First-principles data

AlCo₂Si₂ (space group P3̄m1), substitutional Li impurity at the Al site (Li_Al), 25% Li / r²SCAN / near-Fermi-level density of states (DOS, window half-width ≈ 0.4 eV) 0.452 states/eV per atom
Ba3SrMg8 (space group P3m1) / HSE / near-Fermi-level density of states (DOS, window half-width ≈ 0.4 eV) 0.678 states/eV per atom
Sn3Ge9Si2 (space group P1), neutral Sn-on-Ge antisite (site 5 of 9), 28-atom cell / GGA-PBEsol / near-Fermi-level density of states (DOS, window half-width ≈ 0.4 eV) 0.065 states/eV per atom
In₂ZrSc₉ (space group P4/mmm), substitutional Hf impurity at the Sc site (Hf_Sc) (site 2 of 4), 11.1% Hf / HSE / near-Fermi-level density of states (DOS, window half-width ≈ 0.4 eV) 0.912 states/eV per atom
AgCa₂ (space group I4/mmm) / HISS / near-Fermi-level density of states (DOS, window half-width ≈ 0.4 eV) 0.665 states/eV per atom
Y5Rh2Ag (space group Fmmm) / r²SCAN / near-Fermi-level density of states (DOS, window half-width ≈ 0.4 eV) 0.846 states/eV per atom
Y₃Li (space group P6₃/mmc) / WC / near-Fermi-level density of states (DOS, window half-width ≈ 0.4 eV) 1.637 states/eV per atom
Ga₂InBa₅ (space group I4/mcm) / r2SCAN+SOC / near-Fermi-level density of states (DOS, window half-width ≈ 0.4 eV) 1.022 states/eV per atom
GaMo₄GeC₂ (space group P6̄m2) / HSE / near-Fermi-level density of states (DOS, window half-width ≈ 0.4 eV) 0.430 states/eV per atom
Pt₅Se₉Te (space group P3m1) / LDA / near-Fermi-level density of states (DOS, window half-width ≈ 0.4 eV) 0.305 states/eV per atom
orthorhombic nickel monosilicide (space group Pnma) / LDA (VWN) / near-Fermi-level density of states (DOS, window half-width ≈ 0.4 eV) 0.277 states/eV per atom
Al₄GaRhSc (space group P4/mmm), neutral interstitial Ga (Gaᵢ), 28-atom cell / MS-B86bl (remark: doubtful: a label or description may not fit the structure that was computed) / near-Fermi-level density of states (DOS, window half-width ≈ 0.4 eV) 0.364 states/eV per atom
Fe₃CrNb₂ (space group R3̄m) / SCAN+rVV10 / near-Fermi-level density of states (DOS, window half-width ≈ 0.4 eV) 1.253 states/eV per atom
orthorhombic lanthanum iron oxide, substitutional Ba impurity at the La site (Ba_La), 1 in 8 / GGA-PBEsol / near-Fermi-level density of states (DOS, window half-width ≈ 0.4 eV) 0.499 states/eV per atom / spin polarization near EF -62.83 % / net spin magnetisation per cell 23.39 μ_B / largest on-site spin moment 2.499 μ_B
anti-ThCr2Si2-type BiLa₂O₂, substitutional S impurity at the O site (S_O), 1 in 10 / optPBE-vdW / near-Fermi-level density of states (DOS, window half-width ≈ 0.4 eV) 0.202 states/eV per atom
BiRhMg₂O₆ (space group R3), substitutional Ti impurity at the Rh site (Ti_Rh), 1 in 4 / GGA-PBEsol / near-Fermi-level density of states (DOS, window half-width ≈ 0.4 eV) 0.253 states/eV per atom
AlY₄Cl₅ (space group P1̄), neutral interstitial Al (Alᵢ), 30-atom cell / SOGGA / near-Fermi-level density of states (DOS, window half-width ≈ 0.4 eV) 0.438 states/eV per atom
IrLaBa₂O₆ (space group R3̄) / r2SCAN+rVV10 / near-Fermi-level density of states (DOS, window half-width ≈ 0.4 eV) 0.296 states/eV per atom / spin polarization near EF -92.63 % / largest on-site spin moment 1.002 μ_B
rock-salt ZrN (space group Fm-3m), O substituting for N, 1 in 16 / GGA-PBEsol / near-Fermi-level density of states (DOS, window half-width ≈ 0.4 eV) 0.314 states/eV per atom
Ta2IrNi8 (space group C2/m) / GGA-PBEsol (remark: doubtful: the average over energy may be far from the value at the Fermi level itself, and can even change the other way) / near-Fermi-level density of states (DOS, window half-width ≈ 0.4 eV) 1.014 states/eV per atom
Al₂Ti₆N (space group P3̄m1), neutral Ti antisite on the Al site (Ti_Al), 27-atom cell / N12 / near-Fermi-level density of states (DOS, window half-width ≈ 0.4 eV) 1.092 states/eV per atom
GaMo₂C MAX phase (space group P6₃/mmc), substitutional Ge impurity at the Ga site (Ge_Ga), 1 in 8 / HSE / near-Fermi-level density of states (DOS, window half-width ≈ 0.4 eV) 0.429 states/eV per atom
HfNb4MoN6 (space group R3), C substituting for N (site 1 of 2), 1 in 24 / GGA-PBEsol / near-Fermi-level density of states (DOS, window half-width ≈ 0.4 eV) 0.239 states/eV per atom
Ag2Al (space group Cm), neutral Ag vacancy (site 1 of 4), 36-atom cell / r2SCAN+SOC / near-Fermi-level density of states (DOS, window half-width ≈ 0.4 eV) 0.268 states/eV per atom